Task: estimate the SCAN result for monoclinic CuMnO$_{2}$.
Answer: formation energy -1.52 eV/atom